crystal & system & functional & remark & ⟨ECoN⟩ of Be & average Be–ligand distance in the first coordination shell [Å] & average Bader charge of Be [e] & minimum distance between Be and the oxygen vacancy [Å] & average bond vector change in regions remote from the dopants [Å] \\
\hline
freestanding (100)-oriented ZrO$_2$ thin film 6 cation layers thick, cut from the ferroelectric orthorhombic Pca2_1 phase & polar axis c, 1×2 cell, bare, doped with 1 Be for Zr and 1 O vacancy per 51 Å² cell, dopants in the middle layers & r2SCAN+rVV10 & not checked against measurements; the doped film is only metastable & 3.0 & 1.565 & 1.73 & 2.77 & 0.11 \\